DFT results

crystal	space group	system	theory	remark	surface energy [J m-2]
(010) Pt2Ti surface	Immm	7.5 Å thick	r2SCAN+SOC	doubtful: it includes the strain energy of another functional's geometry	2.72
(11-20) ordered Cs0.5K0.5ZnAs surface	P-3m1	4.2 Å thick	HSE	-	0.33
SrNiGe2	Cmcm	(001) surface, 4.2 Å film	N12	doubtful: it includes the strain energy of another functional's geometry	0.95
(100) Cu3Au4 surface	I4/mmm	4.4 Å thick	HSE	doubtful: it includes the strain energy of another functional's geometry	1.15